Computed values

As2PSe6Sn6 [No. 12] by PET-MAD-S 1.6 (machine-learned potential) (remark: doubtful: it includes the strain energy of another functional's geometry) => alloy formation enthalpy from the R-3m parent compounds Sn2PSe2 and Sn2AsSe2 2.009 meV per atom